ordered TaSe$_{1.75}$S$_{0.25}$ (Cm) / PET-MAD-S 1.6 (machine-learned potential) (remark: doubtful: it includes the strain energy of another functional's geometry) / energy of mixing from TaS2 and TaSe2 in the R-3m structure 2.706 meV/atom